Formula  Symmetry  Functional  Remark  Heat of formation [eV/atom]
HgZn3Se4  P3m1  optB88-vdW  doubtful: it includes the strain energy of another functional's geometry  -0.54
Pd2Au4In3  C2/c  PET-OMat-S (machine-learned potential)  -  -0.27
AuCu₂Zn  Pmmm  r2SCAN+SOC  doubtful: it includes the strain energy of another functional's geometry  -0.10
CsRb₂CdF₅  Immm  r²SCAN  -  -2.80
BaSe3  Cmcm  LAK  doubtful: it includes the strain energy of another functional's geometry  -1.14
YSc3Ge8  C222  r²SCAN  -  -0.40
UPb₂TeO₈  P2₁/c  HSE  -  -1.87
YMn₂Si  R3m  vdW-DF2  doubtful: it includes the strain energy of another functional's geometry  -0.28
Ag₂CdSiSeTe₃  Cm  r²SCAN  -  -0.27
Ta₅Fe  C2/m  HSE  -  0.05
Ta₃Mo₂Rh  Cmmm  GGA-PBEsol  -  -0.31
MgNi2AuN  P4/mmm  r2SCAN+rVV10  -  -0.26
Sc₂SnN  R3̄m  r²SCAN  -  -1.41
ZnCd₂Hg₂Se₂Te₃  Cm  GGA-PBEsol  -  -0.32
FePb2  I4/mcm  GGA-PBEsol  -  0.28
Hf₂RuRh  Fm3̄m  BEEF-vdW  doubtful: it includes the strain energy of another functional's geometry  -0.81